First-principles data

formula, symmetry, method, G [GPa], Young's modulus E [GPa]
Co5Al6, Immm, PBEsol, 107, 265
CrVMoO7, P-1, r2SCAN+U, 30, 82
AgScSeS, R3m, r2SCAN+rVV10, 18, 50
ordered Mg0.25Hg0.75Te, P-43m, r2SCAN+rVV10, 13, 36
europium(II) molybdate, I41/a, r2SCAN+U+rVV10, 39, 100
Heusler Pd2ZrIn, -, r2SCAN, 36, 101
Li4Ag3, Immm, r2SCAN, 15, 39
sulfurous anhydride, Aea2, r2SCAN+rVV10, 6, 16
Cs3Ag3Bi2, R-3m, r2SCAN+rVV10, 7, 20
Ti4Ni4Si7, I4/mmm, r2SCAN, 112, 279
BaMg2Bi2, P-3m1, r2SCAN+rVV10, 25, 61
La2MgNi9, R3m, r2SCAN, 50, 132